Calculated properties

## Ge vacancy near the interface between SiO$_{2}$ and relaxed Si$_{0.25}$Ge$_{0.75}$(001), 9.0 Å into Si$_{0.25}$Ge$_{0.75}$ from interface 2, local environment 3 Ge + 1 Si
TASK results
remark: one site in one model; shallow levels aren't counted; a nearby site is lower; a lower state of another sort isn't counted
lowest-energy charge state with the Fermi level at the Si$_{0.25}$Ge$_{0.75}$ valence band edge: 0.00 e
stable defect charge state at E$_{F}$ = E$_{C}$ of Si$_{0.25}$Ge$_{0.75}$: -2 e

## intermediate that forms when the F⁻ ion cleaves the W–O bond of an aqueous WO$_{2}$(OH)-OWO$_{2}$OH cluster representing WO$_{3}$, no further explicit waters, etchant at 1 mol/L, a path on which the metal first binds the new group; at this point: with the bond whole and a new group other than water on the metal
B3LYP-D4/C-PCM results
interatomic distance r(W-O) for the bond to the departing group: 1.914 Å
d(W–F) of the new bond: 1.932 Å
entering group–reaction centre–leaving group bond angle: 153 degrees

## amorphous InGaZnO$_{4}$ with a low mass density of 4.75 g cm⁻³, O atom (neighbours Zn at 1.98 Å (which has 4 O), Zn at 1.99 Å (4 O), Zn at 2.02 Å (4 O), In at 2.07 Å (5 O)), pristine structure from quench run 5, 1 eV line broadening, absolute energy scale set by the measured peak of ZnO
r²SCAN with half a core hole results
remark: such values missed their lab check; a learned potential made the glass
photon energy at which the O K-edge absorption cross section first reaches 0.25 Mb: 532.13 eV
O K-edge absorption centroid position in the 528–548 eV window: 538.80 eV
photon energy of the 1st of 2 absorption maxima at the oxygen K edge: 534.7 eV
O K-edge XAS peak position (peak 2 of 2): 541.5 eV

## gas-phase protolysis Ir(MeCp)(chd) + HBr → Ir(chd)Br + MeCpH, MeCpH: 1-methylcyclopentadiene, chd: 1,3-cyclohexadiene
transition-state theory with Eckart tunneling on PBE0-D3(BJ)//ωB97X-D3(BJ) results
remark: the same calculation in ωB97M-V missed its lab check on rates
log10(k$_{∞}$/cm³ molecule⁻¹ s⁻¹) at 100 °C: -25.6
log10(k$_{∞}$/cm³ molecule⁻¹ s⁻¹) at 200 °C: -23.1
log10(k$_{∞}$/cm³ molecule⁻¹ s⁻¹) at 300 °C: -21.5
log10(k$_{∞}$/cm³ molecule⁻¹ s⁻¹) at 400 °C: -20.3

## amorphous In-Ga oxide (In:Ga = 1:1), Ga atom (bonded to 4 O; 2.54 Å from the defect) at an O vacancy with one H 3.3 Å away (charge -1; as H on metal; the missing O was bonded to 1 In and 2 Ga; the metals nearest to the vacant site are In at 1.5 Å, Ga at 1.7 Å, Ga at 2.7 Å, Ga at 3.5 Å and In at 3.7 Å)
r²SCAN results
remark: not checked against measurements; a learned potential made the glass; metals trap two of the electrons, and in HSE06 such forms are almost never as stable as charge +1; without the cell's charged background, about 0.2 eV higher per unit of positive charge; with the core hole its sign may differ
initial-state Ga 1s core-level binding energy shift relative to the Ga average in the defect-free film: -0.15 eV
initial-state contribution to the Ga 1s binding energy shift, referenced to the same atom with no defect present: -0.22 eV

## bixbyite In$_{2}$O$_{3}$, arsenic replacing oxygen, total magnetization (μB): 0 for q = +5, 1 for q = +4, metastable minimum for q = +5
HSE06 results
remark: it has rearranged away from the named sites; one charge is never the lowest (negative U); an unsure charge correction; one vibration describes it poorly; from an extrapolated curve; such values missed their lab check
Huang–Rhys factor S for relaxation in charge state +4 from the geometry of charge state +5: 62

## a-C:H with a hydrogen content of 36 at.% (simulation cell C$_{96}$H$_{54}$), reaction C=C + HBr → C(Br)-CH of one molecule with one C=C bond, at one 1.35 Å bond picked for a low transition state, with the attacked C bonded to 1 H and 2 C, and the double bond's other C to 1 H and 2 C at angles of 118° and 125° to the bond, with the molecule beside it, before it reacts
r²SCAN+rVV10 results
remark: the glass is a bond-switching model; the molecule is no longer intact at the start
distance from the attacked C to the double bond's other C: 1.50 Å
separation between the C under attack and the incoming molecule's Br: 5.47 Å
distance between the Br of the molecule and the transferred H: 3.69 Å
distance from the double bond's other C to the transferred H: 1.09 Å

## C (Fd-3m), Al on C's site next to Mg on C's site, in its lowest form at each charge
HSE06 results
variation in defect formation energy with Fermi level at the top of the valence band, charge state -1, isotropic volume change of -1.5%: 732 meV
variation in defect formation energy with Fermi level at the top of the valence band, charge state -1, isotropic volume change of +1.5%: -721 meV
formation energy shift for q = -1 at E$_{F}$ = E$_{V}$ under -2% in-plane biaxial strain on (001), energetically preferred orientation: 1571 meV
formation energy shift for q = -1 at E$_{F}$ = E$_{V}$ under +2% in-plane biaxial strain on (001), energetically preferred orientation: -1950 meV
strain-induced shift in formation energy for the lowest-energy defect orientation, uniaxial stress along [110], -1% strain, q = -1, E$_{F}$ = E$_{VBM}$: 201 meV
strain-induced shift in formation energy for the lowest-energy defect orientation, uniaxial stress along [110], +1% strain, q = -1, E$_{F}$ = E$_{VBM}$: -648 meV

## Si-O bond breaking by HF$_{2}$⁻(aq) in SiO$_{2}$ modeled as a Si(OH)$_{2}$F-OSiH$_{3}$ cluster, 6 extra explicit H2O, [etchant] = 1 M, associative alternative to the lowest pathway found
PBE0-D3(BJ)/SMD//B3LYP-D4 results
remark: this method missed its lab check
Gibbs free energy barrier at 25 °C (largest rise from the reactants or any preceding minimum): 43.4 kJ/mol

## gaseous Sc(NMe2)2(OH), name: bis(dimethylamido)(hydroxo)scandium
G0W0@ωB97X-D3(BJ)//ωB97X-D3(BJ) results
remark: not checked against measurements
vertical ionization energy from occupied level 1 (counted from the HOMO, degenerate levels as one): 8.0 eV
vertical ionization energy from occupied level 2 (counted from the HOMO, degenerate levels as one): 8.1 eV
vertical ionization energy from occupied level 3 (counted from the HOMO, degenerate levels as one): 10.3 eV
vertical ionization energy from occupied level 4 (counted from the HOMO, degenerate levels as one): 10.9 eV
vertical ionization energy from occupied level 5 (counted from the HOMO, degenerate levels as one): 11.2 eV
vertical ionization energy from occupied level 6 (counted from the HOMO, degenerate levels as one): 12.5 eV

## aqueous-phase deprotonation [Hg(C$_{2}$H$_{3}$N$_{3}$)(H$_{2}$O)$_{5}$]²⁺ → [Hg(C$_{2}$H$_{3}$N$_{3}$)(OH)(H$_{2}$O)$_{2}$]⁺ + H⁺ + 2 H$_{2}$O, ligand, in any protonation state: 1,2,4-triazole
PBE0-D3(BJ)/SMD//B3LYP-D4 with 12 explicit outer waters results
remark: the same calculation in ωB97M-V/SMD missed its lab check; the method's mean absolute error on like measurements is 2.2 log units
−log K$_{a}$ at 25 °C: 0.0

## SiO$_{2}$ (amorphous, free surface OH: 1.4 nm⁻²), etch step (*O)3Si(OH) + HF(g) + H2O(g) → (*O)2SiF(OH) + *OH + H2O(g) (HF breaking the Si-O back bond, with H2O as the proton's relay), initial coordination shell of the reacting Si: 4 O at 1.62, 1.64, 1.64 and 1.66 Å, scissile bond 1.66 Å, supercell area 1.45 nm²
r²SCAN+rVV10 results
remark: one patch of a glass that a learned potential made; one site of one small amorphous model; the surface is metastable, as it has a lower form
length of the newly formed Si–F bond in the product: 1.59 Å
length of the newly formed O–H bond in the product: 0.96 Å